Simulation summary

According to binary-encounter-Bethe (BEB) theory on G0W0 levels//ωB97X-D3(BJ), gaseous GaMe3(OMe2) (name: (dimethyl ether)trimethylgallium) (remark: not checked against measurements) has a ⟨σ_ion v⟩ for Maxwellian electrons at kT_e = 2 eV of 5.4e-16 m³/s, a ⟨σ_ion v⟩ for Maxwellian electrons at kT_e = 3 eV of 4.3e-15 m³/s, a ⟨σ_ion v⟩ for Maxwellian electrons at kT_e = 5 eV of 2.8e-14 m³/s and a ⟨σ_ion v⟩ for Maxwellian electrons at kT_e = 10 eV of 1.5e-13 m³/s.